DFT results

hydroxylated α-cristobalite SiO₂(101) (single silanols, 4.9 OH/nm²), band of the Hf-O stretch of O bonded to Hf and Ti (mixed with the Hf-O stretch of OH bonded to Hf; one mode per cell) at the reacting site after the step Hf-O-H* + Ti(OMe)4 → Hf-O-Ti(OMe)3* + MeOH (earlier: HfCl4 binds at O-H and loses Cl as HCl, then H2O replaces the grafted group's Cl with OH, releasing HCl (three times)), 1.6 nm² cell by DFT (PBEsol) (remark: not checked against measurements; the product may have lower forms; less sure, as it couples to atoms that were held) => IR intensity per cell with the field normal to the surface 33 km/mol